Calculations on N on Si's site next to interstitial O in diamond cubic Si (Fd-3m) (charge +1, Cs symmetry) with PBEsol at r2SCAN's lattice yield a mean distance from O to 2 Si neighbours (for the defect's O, 64-site cell, one k-point) of 1.640 Å and a mean distance from N to 2 Si neighbours (for the defect's N, 64-site cell, one k-point) of 1.947 Å.